Simulation summary

[r²SCAN+rVV10] CuYFr2Cl6 (Fm-3m): Y 4d PDOS per atom integrated over occupied states = 1.7, Cu 3d PDOS per atom integrated over occupied states = 9.9, Cu 3d-band center vs. VBM (occupied states) = -0.44 eV, Cl 3p PDOS per atom integrated over occupied states = 5.6, Cl 3p-band center vs. VBM (occupied states) = -3.78 eV